DFT results

At the DFT-r2SCAN level, Sr5O3 [Cmcm, #63] shows a ΔE_f of -2.02 eV atom⁻¹.

At the r2SCAN+rVV10 level, MnGeS3 [C2221] shows a ΔE_f of -0.67 eV atom⁻¹.

According to DFT-r2SCAN, Ca2Fe2TaN5 [Pca21, #29] has a ΔE_f of -0.87 eV atom⁻¹.

At the r2SCAN+rVV10 level, ScSnSbS5 [P21/m] shows a ΔE_f of -0.96 eV atom⁻¹.

According to DFT-r2SCAN, TiRu2 [P-1] has a ΔE_f of -0.51 eV atom⁻¹.

At the r2SCAN+U level, Fe23O32 [C2/m, #12] shows a ΔE_f of -1.66 eV atom⁻¹.

According to DFT-r2SCAN, Ti24CrAl7 [P-6m2, #187] has a ΔE_f of -0.24 eV atom⁻¹.

According to r2SCAN+rVV10, GeSiSe4 [P-1, #2] has a ΔE_f of -0.40 eV atom⁻¹.

At the DFT-r2SCAN level, magnesium metasilicate (MgSiO3) [C2/c, #15] shows a ΔE_f of -2.93 eV atom⁻¹. In experiments on MgSiO3 (I), the formation enthalpy is -1548.9 kJ/mol (298.15 K, HF solution calorimetry).

According to DFT-r2SCAN, KSrBe2(BO3)2F [P63/m, #176] has a ΔE_f of -2.96 eV atom⁻¹.

According to r2SCAN+U, AuCrTiMoO6 [Pmmm, #47] has a ΔE_f of -2.04 eV atom⁻¹.

According to r2SCAN+U+rVV10, TlFeI3 [Pnma, #62] has a ΔE_f of -0.56 eV atom⁻¹.

According to DFT-r2SCAN, LaIn3O6 [Ia-3, #206] has a ΔE_f of -2.21 eV atom⁻¹.

At the r2SCAN+rVV10 level, VSbP [C2/m, #12] shows a ΔE_f of -0.19 eV atom⁻¹.

At the DFT-HSE06 level, BiVTcO6 [P1, #1] shows a ΔE_f of -1.71 eV atom⁻¹.

At the r2SCAN+U level, BaCuFeO3 [I4/mmm, #139] shows a ΔE_f of -1.87 eV atom⁻¹.

According to DFT-r2SCAN, KAg3P [P63/mmc, #194] has a ΔE_f of 0.00 eV atom⁻¹.

At the DFT-HSE06 level, CsBeVS3 [Cmcm, #63] shows a ΔE_f of -1.34 eV atom⁻¹.

According to r2SCAN+rVV10, Bi2RuO5 [Pnma] has a ΔE_f of -1.16 eV atom⁻¹.

At the DFT-r2SCAN level, CaZnSnN2 [Pnma, #62] shows a ΔE_f of -0.42 eV atom⁻¹.

According to r2SCAN+rVV10, Ga3Se4 [Amm2] has a ΔE_f of -0.63 eV atom⁻¹.

At the DFT-r2SCAN level, TiTa2AgZnSn2Ge [P4mm, #99] shows a ΔE_f of -0.02 eV atom⁻¹.

According to r2SCAN+rVV10, Mg2SnPBr3 [P-3m1, #164] has a ΔE_f of -1.18 eV atom⁻¹.

According to DFT-r2SCAN, BaSrTbBiO6 [F-43m, #216] has a ΔE_f of -2.62 eV atom⁻¹.

At the DFT-r2SCAN level, Ti9In3O2 [C2/m] shows a ΔE_f of -0.97 eV atom⁻¹.

According to r2SCAN+U+rVV10, CuMnVI6 [P-1] has a ΔE_f of -0.53 eV atom⁻¹.

At the DFT-r2SCAN level, TlIn5S8 [C2/m, #12] shows a ΔE_f of -0.74 eV atom⁻¹.

At the DFT-r2SCAN level, Sc4Si [Fm-3m] shows a ΔE_f of -0.33 eV atom⁻¹.

According to r2SCAN+rVV10, ScSBr [Pmmn, #59] has a ΔE_f of -2.11 eV atom⁻¹.

According to r2SCAN+U, Zn2Ti2O5 [P-3m1, #164] has a ΔE_f of -2.47 eV atom⁻¹.

At the DFT-r2SCAN level, In3Ge2 [P-3m1] shows a ΔE_f of 0.05 eV atom⁻¹.

According to DFT-r2SCAN, TiGa3Si2 [P6/mmm, #191] has a ΔE_f of -0.02 eV atom⁻¹.